Calculated properties

Crystal  Symmetry  Case  Theory  Result
ZrCo6Ge3Si3  P-6m2  uniaxial strain ε = +0.8% along [1-100]  DFT (r2SCAN)  density of electronic states g(E) within roughly 0.4 eV on either side of the Fermi level 0.564 states/eV per atom; strain energy E_s 0.697 meV per atom; uniaxial stress (tension positive) 2.353 GPa
LuGa2AlS6  R3  under biaxial strain of +1.5% in the (0001) plane  DFT-PBEsol  theoretical band-gap energy 1.2 eV